DFT results

r2SCAN + harmonic transition-state theory predicts that threefold-coordinated Si atom bonded to two Si and one O, close to the HfSiO₄/Si(001) interface (0.6 Å into the Si from interface 2, the lower (001) face of Si against HfSiO4, total charge 0, reaction: Si-H + H2O → Si-OH + H2) (remark: one path at one site in one model; only H's modes are counted; no tunnelling; not checked against measurements) has a kf,H/kf,D at 125 °C of 3.6, a kf,H/kf,D at 400 °C of 2.0, a kH/kD for the reverse reaction at 125 °C of 1.8 and a kH/kD for the reverse reaction at 400 °C of 1.6.
r2SCAN + harmonic transition-state theory gives a near-interface Si dangling bond backed by three Si, Al₂O₃ on Si(001) (0.5 Å into the Si from interface 2, the lower (001) face of Si against Al2O3, total charge 0, reaction: Si-H → H in one of that atom's back bonds) (remark: one path at one site in one model; only H's modes are counted; no tunnelling; the same calculation in HSE06 missed its lab check) a kf,H/kf,D at 125 °C of 1.6, a kf,H/kf,D at 400 °C of 1.5, a kH/kD for the reverse reaction at 125 °C of 1.4 and a kH/kD for the reverse reaction at 400 °C of 1.4.